DFT results

With RPBE on rescaled rev-vdW-DF2 geometries, we obtain for an adsorbed C atom on CoSi2(110) with mixed Co–Si termination (1.2 C atoms per nm², energetically preferred site) (remark: the same calculation in rev-vdW-DF2 missed its lab check on pure metals) a chemisorption energy of C for μ_C = E(CH4) − 2 E(H2) (gas-phase references, negative if exothermic) of 2.64 eV. With r²SCAN, we obtain for polar orthorhombic (Pca21) ZrO2 with Y on 3.12% of the cation sites and Ta on 3.12% of the cation sites (stress-free, one quasi-random Zr30YTaO64 cell, uniform polarization reversal through the tetragonal structure) (remark: not checked against measurements) a ΔEsw (switching barrier) of 37.6 meV per formula unit, an E_reversed − E_initial (dopants fixed in place) of -1.8 meV per formula unit and a ferroelectric polarization Ps along c, half of the total reversal 2P_s of 51.2 μC/cm². Calculations on solid C6H18Ge2S (SMILES [CH3][Ge]([CH3])([CH3])[S][Ge]([CH3])([CH3])[CH3]) (hypothetical molecular crystal built by substitution into the Si analogue's structure, C2/c, 2 f.u. per primitive cell) with rev-vdW-DF2 (remark: this method missed its lab check on differences between like compounds) yield a ZPE correction to the sublimation energy of -3.1 kJ/mol. Calculations on TaN (P-6m2) (WC-type, uniaxial tension along [10-11], other stress components relaxed) with r²SCAN yield an ε_trans along [-12-10] at ε_axial = +1% of -0.2 %, an ε_trans along [-12-10] at ε_axial = +2.5% of -0.6 %, an ε_trans along [-12-10] at ε_axial = +5% of -0.9 %, an ε_trans along [-12-10] at ε_axial = +7.5% of -1.3 %, an ε_trans along [-12-10] at ε_axial = +10% of -1.7 % and an ε_trans along [-12-10] at ε_axial = +11.7% of -1.9 %. Calculations on the reaction [TiO(H2O)5]²⁺ + C5H8O2 ⇌ [Ti(C5H7O2)(OH)(H2O)3]²⁺ + 2 H2O in aqueous solution (ligand, in any protonation state: acetylacetonate) with PBE0-D3(BJ)/SMD//B3LYP-D4 with no outer waters (remark: not checked against measurements, and ωB97M-V/SMD's mean absolute error on binding constants is 8.1 log units) yield a log_10 K (25 °C) of 5.6. Calculations on BCl3 adsorbed on hydroxylated wurtzite ZnO(10-10), with 3.0 terminal OH, 3.0 bridging OH and 3.0 H2O per nm² (adsorbed without dissociation, 0.75/nm²) with r2SCAN+rVV10 (remark: at best metastable, as a reacted form is lower in r2SCAN+rVV10; a bond of the surface opens) yield a net Bader charge of the adsorbate of -0.01 e and a VL shift upon adsorption of 1.10 eV. With RPBE//r2SCAN+rVV10, we obtain for the reaction HF(g) → HF(surface, split or whole) on GaN(0001) with 75% of the surface Ga atoms terminated by OH and 25% by H2O, after adsorption of 5.7 HF/nm² (lateral cell area of 1.05 nm²) (remark: not checked against measurements; a rebuilt layer, which a real surface needn't reach; the polar slab has an unscreened field; the starting surface has a lower form) a mean energy change of the reaction on going from zero to this coverage of -0.58 eV and a mean reaction energy between 3.8 nm⁻² and this coverage of -0.45 eV. With r2SCAN-D4//ωB97X-D3(BJ), we obtain for the Nb(CH3)3Cl + HCl abstraction channel of the gas-phase H + Nb(CH3)3Cl2 reaction (remark: the same calculation in ωB97M-V missed its lab check on transition metals' reaction enthalpies) a 298 K reaction enthalpy of -35.1 kJ/mol. Calculations on a near-interface Si dangling bond with three Si back-bonds at HfO2/Si(001) (0.6 Å into the Si from interface 1, the upper (001) face of Si against HfO2, total charge +1, reaction: Si-H + H in a bond of the channel → bare Si + H2) with r²SCAN (remark: one path at one site in one model; the same calculation in HSE06 missed its lab check) yield an Ea,fwd of 2.38 eV, an Ea,rev of 1.75 eV and a reaction energy ΔEr (EFS − EIS) of 0.62 eV. Calculations on [MoCl(OH)2(H2O)3](aq) (octahedral, S = 3/2) with ωB97M-V/SMD//B3LYP-D4 with no outer waters yield a Wiberg index W_Mo–Cl of 0.56, a smallest Mo–O(hydroxide) Wiberg bond index (WBI) of 0.63, a highest Wiberg bond index (WBI) between Mo and a hydroxide ligand of 0.64, a smallest Mo–O(water) Wiberg bond index (WBI) of 0.25 and a maximum Mo–OH₂ Wiberg bond index of 0.27. With r2SCAN+rVV10, we obtain for the reaction EtOH → OEt* + H* (by O-H scission; EtOH = ethanol) on clean Co(0001) (lateral cell area: 0.84 nm²) (remark: not checked against measurements) a reaction energy from the separated reactants to the adsorbed products of -1.70 eV. Calculations on the B-O bond-breaking step in the etching of borosilicate glass by aqueous F⁻ (cluster model B(OH)F-OSi(OH)3) (plus 3 explicit H2O, etchant conc. 1 M, proceeding associatively) with DLPNO-CCSD(T)/CBS//B3LYP-D4 plus ωB97M-V/SMD solvation (remark: this method missed its lab check; the change with temperature is unreliable; rough, as its top isn't a saddle) yield a log10 of the Eyring rate constant per bond (s⁻¹) at 80 °C and 1 M etchant of -1.5. Calculations on rock salt AlN with Zn on 4.17% of the cation sites and V on 2.08% of the cation sites (stress-free, one quasi-random Al45Zn2VN48 cell) with HSE06 on r2SCAN+rVV10 geometries (remark: not checked against measurements) yield a valence band offset relative to the wurtzite phase (anion-aligned) of 0.68 eV and a CBM relative to wurtzite CBM (aligned at the anions) of -0.55 eV. Calculations on the B + W system (two neutral atoms in free space) (lowest of the calculated electronic states) with scalar-relativistic r2SCAN yield a HOMO level at 0.45 Å separation of -3.86 eV, a HOMO level at 0.5 Å separation of -3.41 eV, a HOMO level at 0.6 Å separation of -2.87 eV, a HOMO level at 0.7 Å separation of -2.63 eV, a HOMO level at 0.8 Å separation of -3.84 eV and a HOMO level at 0.9 Å separation of -4.06 eV. With ωB97M-V//ωB97X-D3(BJ), we obtain for the gas-phase dissociation P(vinyl)2⁻ → P(vinyl) + C2H3⁻ (remark: not checked against measurements) a reaction energy for dissociation at 0 K of 3.78 eV. With r2SCAN+rVV10//rev-vdW-DF2, we obtain for the surface reaction C5H4(C2H5)* → cyclo[C(CHCH3)CHCHCHCH]* + H* on the (111) facet of Rh (remark: the same calculation in rev-vdW-DF2 missed its lab check; the slab's lower magnetic state isn't used) an intrinsic activation energy of the surface step, from the adsorbed reactant of 0.31 eV. With dielectric-dependent range-separated hybrid r2SCAN, we obtain for Cl_ad on free-standing puckered single-layer SnS (remark: such values missed their lab check) a trap level Et − Ev (+1/-1) of 1.29 eV, a trap depth Ec − Et (+1/-1) of 1.79 eV and a (+1/-1) charge transition level relative to the vacuum level of -4.38 eV. Calculations on an O atom (bonded to 2 In and 1 Zn; 2.89 Å from the defect) at interstitial H (charge +1; as a hydroxyl; nearest metals Zn at 2.6 Å, In at 2.7 Å, In at 2.7 Å, In at 2.9 Å and Zn at 2.9 Å) in a-InGaZnO (In:Ga:Zn = 5:1:6) with HSE06 on r2SCAN geometries (remark: such values missed their lab check; a learned potential made the glass) yield a ¹⁷O quadrupolar coupling constant C_Q of 4.89 MHz. Calculations on tricarbonyl(2,3-dimethylbutadiene)ruthenium adsorbed on a full inhibitor layer of trimethoxy(propyl)silane (bound by Si(nPr)(OMe)3 + H* → SiC5H13O2* + CH4O; 2.8 per nm²), less one molecule per cell, on amorphous SiO2 with 4.1 OH per nm² (1.45 nm² cell, gas at 10 Pa) with transition-state theory on rev-vdW-DF2//r2SCAN+rVV10 (remark: not checked against measurements; one patch of a glass that a learned potential made; the slab has a lower form; with estimated vibrations) yield a log10 of the equilibrium site occupancy (fraction of sites) by the intact molecule at 250 °C, neglecting reactions of -7.1. With r2SCAN+rVV10, we obtain for Pd adatom on free-standing 1L 1H-WSe2 with a WSe6 nanopore (one W and all six Se bonded to it absent) (where the adatom comes to rest) (remark: the spin state depends on the k-mesh) a μ_Pd (Hirshfeld) of 0.00 Bohr magnetons and a total spin magnetic moment of 0 Bohr magnetons. With r2SCAN ΔSCF on r2SCAN+rVV10 geometries, we obtain for a surface Ti atom (bonded to 5 N and H, and to C of the adsorbate; 0.1 Å below the adsorbate-free surface's top heavy atom) beside intact adsorbed (benzene)(1,3-cyclohexadiene)ruthenium on bare TiN(100) (coverage 0.86 per nm²) (remark: its lab check passed, but had no case like this; partly dissociated, with a bond stretched by over 18%) an EB(Ti 2p3/2) − EB(substrate Ti 2p3/2) of 0.21 eV, an initial-state component of the Ti 2p3/2 binding energy shift with respect to the substrate line of 0.30 eV and a core-hole screening contribution to the Ti 2p3/2 BE shift relative to the substrate signal of -0.09 eV. With optB88-vdW//rev-vdW-DF2, we obtain for splitting of chemisorbed SiFI3 into adsorbed SiI3 and a fluorine adatom on Si-terminated TaSi2(10-12) (remark: not checked against measurements) a surface reaction energy ΔE, each adsorbate in its own cell of -0.82 eV. With rev-vdW-DF2, we obtain for splitting of chemisorbed AlH3 into adsorbed AlH2 and a hydrogen adatom on Al-terminated Al3Ti(110) (remark: this method puts whole depositions too far uphill) a surface reaction energy ΔE, each adsorbate in its own cell of 0.05 eV. With r2SCAN+rVV10, we obtain for tBuCOOH adsorbed on bare Mo(110) (adsorbed without dissociation, 0.89/nm²) a length of the shortest adsorbate-to-surface O-Mo bond of 2.15 angstrom, a length of the shortest adsorbate-to-surface C-Mo bond of 2.17 angstrom and a largest Δd(C-O) on adsorption of 0.238 angstrom. Calculations on SiH3(NiPr2) adsorbed on the clean W(110) surface (adsorbed without dissociation, 0.88/nm²) with r2SCAN+rVV10 (remark: partly dissociated, with a bond stretched by over 18%; at best metastable, as a reacted form is lower in r2SCAN+rVV10) yield a length of the shortest adsorbate-to-surface Si-W bond of 2.49 angstrom, a length of the shortest adsorbate-to-surface H-W bond of 1.79 angstrom, a largest Δd(Si-H) on adsorption of 0.285 angstrom and a largest Δd(Si-N) on adsorption of -0.013 angstrom. Calculations on Si-C cleavage by F⁻(aq) in SiF3-CH2SiH3 (cluster model for SiC or SiCO) (plus 3 explicit H2O, etchant conc. 1 M, proceeding associatively) with ωB97M-V/SMD//B3LYP-D4 (remark: this method missed its lab check; the change with temperature is unreliable) yield a largest free energy barrier at 80 °C measured from the reactants or any preceding minimum of 124.4 kJ/mol and a log10 of the Eyring rate constant per bond (s⁻¹) at 80 °C and 1 M etchant of -5.5. Calculations on the gas-phase reaction Ta(NEtMe)5 → Ta(NEtMe)4 + NEtMe with a collision-limit estimate on ωB97M(2)//PBE0-D3(BJ) (remark: not checked against measurements) yield an upper bound on log10(k∞/s⁻¹) at 200 °C of -10.3, an upper bound on log10(k∞/s⁻¹) at 300 °C of -4.7 and an upper bound on log10(k∞/s⁻¹) at 400 °C of -0.8. With rev-vdW-DF2, we obtain for the band of the antisymmetric Al-N stretch of NH bonded to three Al (mixed with the skeletal bend at NH bonded to three Al; skeletal bend at Al bonded to F and three N; 7 modes per cell) on AlN(10-10), with one F on each top Al and one H on each top N (0.9 nm² cell) (remark: not checked against measurements) an out-of-plane IR intensity per cell of 2.6 km/mol. With LDA, we obtain for wurtzite GaN with Li on 4.17% of the cation sites and Ti on 8.33% of the cation sites (stress-free, one quasi-random Ga42Ti4Li2N48 cell) (remark: not checked against measurements) a lattice constant a of 3.163 angstrom and a unit-cell parameter c of 5.134 angstrom. Calculations on Ta replacing Al in Al7BN8 (Cm) (chemically ordered alloy, 4b site, 4 N neighbors, mean bond length 1.90 Å) with DD-RSH-CAM yield a nearest-neighbour Ta–N distance, charge state -1 of 2.00 angstrom, a Ta dopant offset from the lattice site at q = -1 of 0.28 angstrom, a nearest-neighbour Ta–N distance, charge state -3 of 2.02 angstrom and a Ta dopant offset from the lattice site at q = -3 of 0.31 angstrom. Calculations on a freestanding 0.75 nm (100) film of IrAl (Pm-3m) (5 atomic layers, Al-terminated on both sides, T = 300 K, transport along [010]) with PBEsol on rescaled r2SCAN geometries (remark: not checked against measurements) yield a width-normalised ballistic conductance for a chemical potential shift of -0.2 eV of 5.41 G₀/nm, a width-normalised ballistic conductance for a chemical potential shift of -0.1 eV of 5.48 G₀/nm, a width-normalised ballistic conductance for a chemical potential shift of +0.1 eV of 6.60 G₀/nm and a width-normalised ballistic conductance for a chemical potential shift of +0.2 eV of 8.57 G₀/nm. Calculations on F replacing O paired with N replacing O in beta-Ga2O3 (minimum-energy configuration at every charge state) with HSE (remark: the pair may not be bound; not checked against measurements) yield a relaxation volume at charge +2, Fermi level at the top of the valence band of 5.4 Å³, a relaxation volume for q = +2, EF at the CBM of 20.3 Å³, a strain derivative of the defect formation energy, dE_f/dε, for biaxial tension in the (001) plane, q = +2, EF at the VBM of -227 meV/% and a strain coefficient of the formation energy for uniaxial stress along [100], tension positive, charge state q = +2, EF = VBM of -95 meV/%.